Ba4HfO12TiZr2 (#107) / rSCAN / electron effective mass: 0.72 electron masses
Cs3KO6Pb2 (#6) / PBE+D3 / electron effective mass: 0.45 electron masses
WSSe (R3m) / PBE+D3(BJ) / electron effective mass: 0.51 electron masses
NbO8Sc2Ta (#8) / RPBE / electron effective mass: 1.08 electron masses
Sb2SeTe2 (R3m), sheet, 2 layers / r2SCAN+D3(BJ) / electron effective mass: 0.12 electron masses
1T-Se2Sn (#164), 2D form, 4-layer / LDA / electron effective mass: 0.34 electron masses
ScBiSb2Te6 (Cm), sheet, 2 layers / r2SCAN+rVV10 (remark: doubtful) / electron effective mass: 0.26 electron masses
Al4As8In6PSb (#1) / LDA (remark: doubtful: the gap is so narrow that the bands may be inverted) / electron effective mass: 0.03 electron masses
CdMg2O4Zn (#6) / r2SCAN / electron effective mass: 0.28 electron masses
Ba2ZrSnO6 (Fm-3m) / r2SCAN / electron effective mass: 0.45 electron masses
Ag8OS3 (#216) / PBE / electron effective mass: 0.37 electron masses
alpha-quartz GeO2 (P3221) / PBEsol / electron effective mass: 0.40 electron masses